Relaxed structures from a DFT study of interstitial F at the Al core of the 30° Shockley partial in AlP (F-43m)

They can include metastable forms and reference structures, such as a clean host or a free molecule. Learned potentials proposed many of the starting structures, and made any amorphous part.

The defect in the dipole's cell (Al288FP288, charge -1), relaxed in r2SCAN:
577
Lattice="20.7067 -18.9869 0.9243 19.6401 18.9869 -0.847 0 0 15.4947" pbc="T T T"
P 12.067 9.084 -0.365
Al 27.74 9.869 -0.299
P 16.596 5.922 -0.2
P 23.316 5.914 -0.17
Al 18.838 6.704 -0.169
Al 25.549 6.699 -0.222
P 18.813 9.074 -0.184
P 25.514 9.071 -0.226
Al 14.32 9.868 -0.249
Al 21.052 9.86 -0.178
P 14.346 12.241 -0.227
Al 16.595 13.031 -0.153
Al 23.285 13.018 -0.173
Al 23.383 3.544 -0.115
Al 16.666 3.555 -0.135
P 21.053 12.232 -0.145
P 16.661 15.401 -0.068
P 23.308 15.39 -0.1
Al 14.693 0.402 0.038
Al 21.278 0.384 0.026
Al 18.909 16.208 -0.045
P 12.531 -0.445 0.128
Al 25.949 -2.757 0.215
Al 12.555 -2.821 0.275
P 28.297 -6.703 0.369
P 30.563 -3.471 0.359
Al 10.355 -6.073 0.457
Al 30.543 -5.863 0.456
P 10.393 -3.748 0.458
P 8.097 -6.759 0.575
Al 5.881 -2.792 0.683
Al 32.836 -2.719 0.785
P 5.933 -0.408 0.815
Al 3.774 0.43 0.92
P 39.815 -0.406 1.022
Al 37.592 0.396 1.082
P 33.014 -0.369 1.16
P 4.09 2.785 1.156
Al 6.363 3.554 1.223
P 6.424 5.926 1.325
Al 33.317 3.606 1.399
P 33.354 5.972 1.454
Al 8.683 6.689 1.499
P 9.253 -0.592 1.615
P 11.029 2.715 1.608
P 31.087 2.912 1.564
P 13.214 5.918 1.647
Al 28.887 6.754 1.608
P 28.866 9.118 1.62
Al 10.943 9.902 1.551
Al 13.269 3.547 1.721
P 26.669 5.927 1.707
Al 15.462 6.706 1.724
P 15.448 9.078 1.7
Al 24.401 9.856 1.719
P 24.394 12.227 1.748
P 29 -0.42 1.845
P 17.792 2.758 1.824
P 24.505 2.757 1.824
Al 20.029 3.545 1.835
Al 26.73 3.552 1.759
P 19.959 5.914 1.774
Al 22.195 6.701 1.764
P 22.167 9.072 1.755
Al 17.694 9.864 1.752
P 17.709 12.235 1.785
Al 19.949 13.028 1.803
Al 24.645 0.388 1.935
P 20.003 15.4 1.885
Al 22.238 16.205 1.864
P 15.718 -0.401 2.028
P 22.419 -0.408 1.966
Al 11.358 0.384 1.983
Al 17.941 0.392 1.981
P 18.095 -16.217 2.116
Al 20.324 -15.418 2.083
P 20.326 -3.561 2.103
Al 15.85 -2.772 2.134
Al 22.562 -2.774 2.105
P 20.402 -13.045 2.163
Al 22.637 -12.255 2.173
Al 15.94 -12.244 2.225
P 22.658 -9.881 2.202
Al 18.171 -9.09 2.206
Al 24.901 -9.094 2.243
P 18.151 -6.718 2.189
P 24.893 -6.722 2.215
Al 20.384 -5.932 2.171
P 13.633 -3.574 2.233
P 27.095 -3.558 2.189
Al 29.337 -2.729 2.227
Al 31.07 0.631 2.155
P 15.941 -9.872 2.252
Al 13.674 -5.949 2.274
Al 27.138 -5.925 2.282
Al 9.224 -2.898 2.311
P 29.411 -9.909 2.38
Al 11.467 -9.109 2.386
P 11.451 -6.744 2.413
P 31.669 -6.697 2.423
Al 6.98 -5.977 2.521
Al 33.93 -5.935 2.625
P 6.996 -3.611 2.571
Al 7.243 0.397 2.625
P 33.985 -3.567 2.706
Al 36.253 -2.78 2.801
P 2.753 -0.406 2.868
Al 0.539 0.404 2.921
P 36.472 -0.416 2.995
Al 34.248 0.37 3.088
P 7.544 2.719 3.145
P 34.391 2.753 3.302
Al 32.246 6.751 3.404
Al 9.825 3.463 3.48
Al 30.031 3.674 3.535
P 9.82 5.857 3.463
P 29.994 6.029 3.539
P 12.066 9.08 3.51
Al 12.064 6.694 3.563
Al 25.544 6.709 3.643
P 25.522 9.082 3.644
Al 14.317 9.87 3.626
Al 27.751 9.887 3.568
P 14.403 2.752 3.696
P 27.845 2.76 3.683
Al 16.654 3.542 3.743
P 16.592 5.912 3.675
P 23.314 5.917 3.697
Al 18.836 6.7 3.706
P 18.815 9.072 3.691
Al 21.055 9.862 3.697
P 14.338 12.245 3.65
P 21.065 12.236 3.73
Al 16.589 13.027 3.724
Al 23.3 13.028 3.702
Al 27.965 0.375 3.818
P 21.159 2.755 3.779
Al 23.387 3.546 3.755
P 16.647 15.396 3.812
P 23.357 15.407 3.772
Al 18.891 16.204 3.832
P 19.083 -0.406 3.91
P 25.739 -0.406 3.9
Al 14.536 0.39 3.933
Al 21.301 0.387 3.892
P 21.441 -16.21 4.012
Al 23.682 -15.412 4.025
Al 19.202 -2.774 4.032
P 12.276 -0.412 4.048
Al 16.969 -15.43 4.068
P 17.059 -13.051 4.138
P 23.756 -13.04 4.114
Al 19.281 -12.256 4.106
P 19.292 -9.879 4.14
Al 21.527 -9.091 4.135
P 21.513 -6.719 4.116
Al 17.03 -5.938 4.129
Al 23.754 -5.933 4.139
P 16.978 -3.566 4.065
P 23.699 -3.564 4.063
Al 25.94 -2.764 4.096
Al 26.004 -12.254 4.177
P 26.038 -9.877 4.192
Al 14.825 -9.101 4.204
P 14.805 -6.729 4.193
P 28.3 -6.699 4.242
P 30.575 -3.461 4.227
Al 12.491 -2.78 4.155
P 12.597 -9.879 4.288
Al 28.288 -9.085 4.293
Al 10.31 -5.931 4.342
Al 30.546 -5.857 4.328
P 10.257 -3.517 4.346
P 8.091 -6.732 4.445
Al 5.957 -2.791 4.553
Al 32.872 -2.748 4.649
P 6.228 -0.414 4.642
Al 31.13 0.624 4.741
Al 3.961 0.396 4.767
P 39.754 -0.408 4.905
Al 37.536 0.397 4.972
P 4.122 2.766 5.023
P 33.206 -0.435 5.059
Al 6.383 3.543 5.08
P 6.431 5.919 5.186
Al 33.34 3.62 5.293
P 33.402 5.999 5.275
P 31.116 2.866 5.424
Al 8.686 6.689 5.365
Al 10.942 9.904 5.423
P 10.983 2.683 5.508
P 13.202 5.899 5.525
Al 28.854 6.781 5.478
P 28.863 9.137 5.488
Al 13.244 3.521 5.604
Al 26.728 3.552 5.618
P 19.963 5.913 5.648
P 26.649 5.927 5.568
Al 15.454 6.696 5.597
Al 22.2 6.697 5.638
P 15.444 9.07 5.572
P 22.168 9.068 5.629
Al 24.403 9.849 5.593
Al 17.691 9.86 5.625
P 24.391 12.219 5.627
P 29.183 -0.359 5.749
P 17.799 2.757 5.694
P 24.5 2.758 5.694
Al 20.035 3.544 5.707
P 17.71 12.232 5.657
Al 19.95 13.027 5.673
P 20.006 15.401 5.749
Al 22.242 16.21 5.723
P 15.736 -0.409 5.839
P 22.401 -0.41 5.849
Al 17.953 0.391 5.823
Al 24.619 0.389 5.82
P 18.095 -16.216 5.985
Al 20.321 -15.415 5.956
P 20.393 -13.041 6.041
Al 22.629 -12.246 6.049
Al 20.384 -5.93 6.049
P 20.324 -3.561 5.983
Al 15.849 -2.779 5.99
Al 22.558 -2.774 5.983
Al 15.963 -12.23 6.086
P 15.949 -9.861 6.135
P 22.66 -9.873 6.074
Al 18.174 -9.084 6.085
Al 24.903 -9.087 6.119
P 18.152 -6.713 6.069
P 24.901 -6.713 6.088
Al 13.675 -5.962 6.133
P 13.633 -3.587 6.065
P 27.119 -3.539 6.06
Al 29.365 -2.694 6.098
Al 11.235 0.372 6.067
P 11.458 -6.775 6.222
Al 27.148 -5.912 6.155
P 29.412 -9.91 6.251
Al 11.489 -9.15 6.26
P 31.666 -6.695 6.297
Al 6.978 -5.993 6.408
Al 9.197 -2.897 6.408
Al 33.925 -5.932 6.509
P 6.974 -3.629 6.484
P 33.974 -3.564 6.607
Al 36.246 -2.784 6.686
P 2.775 -0.398 6.671
Al 0.554 0.405 6.75
Al 7.119 0.417 6.715
P 36.447 -0.425 6.908
Al 34.227 0.397 7.027
P 7.505 2.754 7.041
P 9.206 -0.586 7.085
P 34.463 2.737 7.176
P 9.812 5.871 7.338
Al 32.252 6.489 7.34
Al 9.801 3.482 7.368
Al 30.055 3.666 7.399
F 32.293 4.553 7.449
P 29.906 6.039 7.408
Al 12.061 6.698 7.436
P 12.066 9.083 7.383
Al 27.744 9.864 7.447
P 27.842 2.789 7.546
P 16.598 5.921 7.547
Al 25.55 6.695 7.524
P 25.517 9.067 7.521
Al 14.32 9.867 7.499
P 14.346 12.24 7.522
Al 27.99 0.431 7.634
P 14.428 2.756 7.565
Al 23.39 3.541 7.63
Al 16.666 3.554 7.612
P 23.316 5.912 7.576
Al 18.841 6.703 7.579
P 18.814 9.073 7.565
Al 21.053 9.858 7.57
P 21.054 12.23 7.604
Al 16.595 13.029 7.598
Al 23.286 13.016 7.575
P 23.308 15.389 7.648
P 25.769 -0.397 7.747
P 21.157 2.752 7.655
P 16.661 15.397 7.687
Al 18.908 16.208 7.704
P 19.049 -0.404 7.791
Al 14.692 0.4 7.785
Al 21.279 0.383 7.773
P 21.442 -16.21 7.882
Al 17.005 -15.423 7.949
Al 23.687 -15.415 7.888
P 16.957 -3.564 7.941
P 23.708 -3.559 7.934
Al 19.187 -2.773 7.906
P 12.53 -0.448 7.875
P 17.044 -13.039 8.029
P 23.759 -13.042 7.978
Al 19.271 -12.252 7.988
Al 26.008 -12.264 8.043
P 19.299 -9.875 8.014
Al 21.532 -9.089 8.01
P 21.52 -6.716 7.989
Al 17.013 -5.94 8.004
Al 23.759 -5.928 8.011
Al 12.554 -2.826 8.021
Al 25.95 -2.756 7.962
P 26.038 -9.885 8.064
Al 14.777 -9.122 8.077
P 14.785 -6.737 8.068
P 28.296 -6.704 8.116
P 30.561 -3.471 8.106
P 12.584 -9.99 8.162
Al 28.286 -9.09 8.166
Al 10.364 -6.09 8.199
Al 30.542 -5.862 8.203
P 10.395 -3.76 8.202
P 8.1 -6.762 8.321
Al 5.882 -2.795 8.431
Al 32.834 -2.713 8.536
P 5.933 -0.41 8.563
Al 3.775 0.429 8.668
P 39.813 -0.406 8.77
Al 37.59 0.399 8.83
P 33.001 -0.366 8.913
P 4.09 2.785 8.907
Al 6.363 3.554 8.971
Al 33.201 3.755 8.979
P 6.423 5.926 9.072
Al 8.682 6.69 9.246
Al 10.942 9.903 9.298
P 9.254 -0.595 9.361
P 11.029 2.713 9.355
P 31.034 2.879 9.364
P 13.214 5.918 9.394
P 33.435 6.101 9.357
Al 28.855 6.773 9.366
P 15.448 9.077 9.448
P 28.867 9.132 9.375
Al 13.269 3.546 9.468
Al 26.74 3.546 9.496
P 19.962 5.914 9.522
P 26.652 5.923 9.466
Al 15.463 6.706 9.471
Al 22.199 6.699 9.513
P 22.169 9.07 9.503
Al 17.694 9.863 9.5
Al 24.405 9.853 9.466
P 17.71 12.235 9.535
P 24.396 12.224 9.496
P 28.991 -0.426 9.596
P 17.794 2.758 9.57
P 24.51 2.757 9.571
Al 20.031 3.544 9.581
Al 19.949 13.029 9.551
P 20.002 15.401 9.633
Al 22.237 16.206 9.611
P 22.424 -0.405 9.713
Al 11.358 0.383 9.729
Al 17.941 0.392 9.727
Al 24.65 0.39 9.679
Al 20.327 -15.416 9.837
P 20.33 -3.555 9.85
P 15.718 -0.402 9.775
P 18.104 -16.215 9.875
P 20.399 -13.042 9.913
Al 22.635 -12.254 9.921
P 22.659 -9.88 9.949
P 18.16 -6.701 9.937
Al 20.391 -5.923 9.918
P 27.093 -3.561 9.937
Al 15.848 -2.773 9.88
Al 22.565 -2.77 9.852
Al 31.055 0.621 9.932
Al 15.993 -12.195 10.006
P 15.962 -9.834 9.999
Al 18.185 -9.069 9.953
Al 24.901 -9.094 9.991
P 24.893 -6.722 9.962
Al 13.672 -5.955 10.014
Al 27.137 -5.927 10.029
P 13.632 -3.578 9.979
Al 29.333 -2.731 9.974
P 29.41 -9.909 10.127
Al 11.489 -9.145 10.094
Al 9.225 -2.902 10.053
P 11.456 -6.768 10.154
P 31.669 -6.695 10.171
Al 6.983 -5.982 10.267
P 6.998 -3.614 10.318
Al 33.929 -5.932 10.373
Al 7.244 0.395 10.372
P 33.983 -3.564 10.454
Al 36.246 -2.768 10.548
P 2.751 -0.405 10.615
P 36.455 -0.401 10.74
Al 0.537 0.405 10.668
Al 34.237 0.422 10.825
P 7.545 2.718 10.892
P 34.333 2.812 10.954
Al 9.825 3.463 11.227
P 9.82 5.857 11.21
Al 32.239 6.791 11.229
Al 30.014 3.68 11.305
P 29.993 6.037 11.285
Al 12.064 6.695 11.309
P 12.066 9.081 11.257
Al 27.752 9.888 11.319
P 14.404 2.752 11.443
P 27.834 2.76 11.443
P 16.592 5.912 11.422
Al 25.544 6.709 11.4
P 18.816 9.072 11.438
P 25.524 9.082 11.394
Al 14.317 9.871 11.373
Al 21.056 9.862 11.443
P 14.338 12.247 11.397
Al 23.302 13.028 11.447
P 21.16 2.756 11.526
Al 16.654 3.542 11.49
Al 23.389 3.546 11.499
P 23.315 5.917 11.452
Al 18.837 6.7 11.453
P 21.066 12.236 11.476
Al 16.587 13.035 11.471
P 23.358 15.407 11.519
P 25.739 -0.405 11.649
Al 21.302 0.388 11.638
Al 27.967 0.374 11.57
P 16.642 15.406 11.559
Al 18.888 16.208 11.579
P 19.084 -0.404 11.657
Al 14.537 0.391 11.679
P 21.439 -16.209 11.767
Al 16.929 -15.427 11.804
Al 23.681 -15.412 11.777
P 16.979 -3.562 11.813
P 23.699 -3.563 11.811
Al 19.203 -2.772 11.779
Al 25.94 -2.764 11.843
P 12.277 -0.411 11.795
P 17.074 -13.047 11.913
P 23.757 -13.04 11.861
Al 19.291 -12.254 11.867
Al 26.004 -12.254 11.924
P 19.296 -9.876 11.887
P 26.038 -9.877 11.94
Al 14.826 -9.092 11.949
Al 21.53 -9.089 11.884
P 14.806 -6.721 11.94
P 21.515 -6.717 11.864
Al 17.032 -5.932 11.876
Al 23.756 -5.932 11.886
Al 12.491 -2.78 11.899
Al 28.288 -9.083 12.041
P 28.301 -6.697 11.989
P 30.576 -3.456 11.976
P 12.59 -9.846 12.053
Al 10.31 -5.93 12.072
Al 30.547 -5.853 12.075
P 10.258 -3.517 12.089
P 8.092 -6.731 12.196
Al 5.957 -2.791 12.298
Al 32.872 -2.735 12.394
P 6.228 -0.414 12.389
Al 3.961 0.396 12.514
Al 31.13 0.633 12.518
P 39.746 -0.404 12.651
Al 37.527 0.404 12.713
P 33.214 -0.417 12.801
P 4.123 2.766 12.772
Al 6.384 3.543 12.828
P 6.433 5.919 12.933
Al 33.342 3.612 12.972
P 33.362 5.978 13.114
Al 8.687 6.69 13.112
P 31.13 2.894 13.203
Al 28.879 6.766 13.232
P 28.862 9.128 13.246
Al 10.943 9.905 13.17
P 10.984 2.684 13.255
P 13.202 5.9 13.271
P 26.664 5.931 13.328
Al 15.454 6.697 13.344
P 15.445 9.071 13.318
Al 24.402 9.851 13.339
P 17.799 2.759 13.441
P 24.492 2.758 13.446
Al 13.245 3.522 13.351
Al 26.714 3.556 13.363
P 19.962 5.913 13.396
Al 22.198 6.699 13.387
P 22.167 9.069 13.377
Al 17.691 9.862 13.371
P 17.709 12.234 13.402
P 24.39 12.221 13.374
Al 19.95 13.029 13.419
P 29.18 -0.357 13.507
Al 20.035 3.544 13.453
P 20.006 15.403 13.494
Al 22.242 16.211 13.468
P 15.737 -0.406 13.586
P 22.398 -0.41 13.597
Al 17.954 0.393 13.57
Al 24.616 0.388 13.565
P 18.065 -16.21 13.728
Al 20.302 -15.416 13.704
P 20.323 -3.562 13.731
Al 15.851 -2.775 13.737
Al 22.558 -2.775 13.73
P 20.403 -13.043 13.795
Al 15.945 -12.238 13.847
Al 22.636 -12.247 13.799
P 22.661 -9.873 13.823
Al 18.174 -9.088 13.829
P 18.15 -6.715 13.816
P 24.902 -6.712 13.837
Al 20.384 -5.932 13.795
P 13.634 -3.579 13.812
P 27.119 -3.537 13.808
Al 29.366 -2.694 13.848
Al 11.235 0.373 13.814
P 15.944 -9.867 13.88
Al 24.904 -9.086 13.867
Al 13.678 -5.95 13.876
Al 27.149 -5.911 13.903
P 29.412 -9.909 13.998
Al 11.461 -9.097 13.981
P 11.451 -6.737 13.972
P 31.667 -6.694 14.044
Al 6.977 -5.989 14.155
P 6.975 -3.627 14.232
Al 9.197 -2.896 14.153
Al 33.926 -5.93 14.254
P 33.973 -3.56 14.349
Al 36.239 -2.769 14.432
P 2.773 -0.397 14.417
Al 0.552 0.405 14.494
Al 7.119 0.419 14.461
P 36.437 -0.404 14.656
P 9.206 -0.584 14.832
Al 34.215 0.42 14.769
P 7.507 2.755 14.788
P 34.39 2.791 14.919
Al 32.233 6.752 15.046
Al 9.802 3.482 15.116
Al 30.013 3.629 15.136
P 9.813 5.871 15.086
P 29.994 5.996 15.148
Al 12.061 6.698 15.183
P 14.428 2.757 15.313
P 27.821 2.782 15.299
Al 27.981 0.417 15.385
P 21.153 2.753 15.404
P 19.049 -0.403 15.539
P 25.76 -0.397 15.495
P 21.437 -16.21 15.624
Al 23.684 -15.415 15.633
Al 16.977 -15.421 15.693
P 23.764 -13.043 15.727
Al 19.276 -12.253 15.734
P 21.517 -6.718 15.737
P 16.959 -3.559 15.689
P 23.706 -3.56 15.682
Al 19.189 -2.771 15.654
P 17.048 -13.043 15.771
Al 26.012 -12.264 15.791
P 19.295 -9.878 15.761
P 26.039 -9.885 15.812
Al 14.813 -9.092 15.823
Al 21.53 -9.09 15.758
P 14.789 -6.718 15.817
Al 17.02 -5.933 15.751
Al 23.758 -5.93 15.759
P 12.577 -9.86 15.913
Al 28.287 -9.089 15.913
